Calculated properties

At the PBE level, cubic perovskite LaMnO<sub>3</sub> (at 9 GPa) shows a total magnetic moment per atom of 0.71 Bohr magnetons per atom.
According to r2SCAN, Sr<sub>2</sub>RuNbO<sub>6</sub> (I4/m) (biaxial ε<sub>∥</sub> = -0.8%, (001) plane) has a total magnetic moment per atom of 0.10 Bohr magnetons per atom.
According to PBEsol, Mn<sub>4</sub>NiZn<sub>5</sub> (Cmmm) (biaxial ε<sub>∥</sub> = +1%, (001) plane) has a total magnetic moment per atom of 1.09 Bohr magnetons per atom.
According to LDA, Sr<sub>2</sub>CoO<sub>2</sub>Br<sub>2</sub> (I4/mmm) has a total magnetic moment per atom of 0.33 Bohr magnetons per atom.
According to LDA, body-centered cubic Co has a total magnetic moment per atom of 1.65 Bohr magnetons per atom. In the lab, Co (Im-3m) shows a saturation moment per atom of 1.41 μB (bcc).
At the PBE level, Nb<sub>2</sub>Co<sub>3</sub>Ge (P6<sub>3</sub>/mmc) shows a total magnetic moment per atom of 0.00 Bohr magnetons per atom.
At the r2SCAN level, FeF3 (Pm-3m) shows a total magnetic moment per atom of 1.25 Bohr magnetons per atom.
According to LDA, GdLaO3 (P3m1) has a total magnetic moment per atom of 1.40 Bohr magnetons per atom.
According to LDA, GdPt3 (Pm-3m) (on the lattice of GdIr3) has a total magnetic moment per atom of 1.76 Bohr magnetons per atom.
At the PBEsol level, Fe<sub>2</sub>CuPtB<sub>4</sub> (Pm) shows a total magnetic moment per atom of 0.06 Bohr magnetons per atom.
At the PBE level, NbWV<sub>2</sub>O<sub>8</sub> (P2/m) (ε_[100] = +1.5%, uniaxial) shows a total magnetic moment per atom of 0.34 Bohr magnetons per atom.
At the revPBE level, full-Heusler VCo<sub>2</sub>Sn shows a total magnetic moment per atom of 0.74 Bohr magnetons per atom. Experiment gives it a saturation moment per atom of 0.302 μB (L2_1 Heusler).